According to N12, a neutral Ag antisite on the Ta site (Ag_Ta) in TaCo4Ag (F-43m) (supercell size: 24 atoms, reference: pure elements) (remark: doubtful: it includes the strain energy of another functional's geometry) has a formation enthalpy of 2.2 eV.
At the PET-OMat-S (machine-learned potential) level, Sc2SbTe (P63/mmc) shows an enthalpy of formation of -1.1 eV atom⁻¹.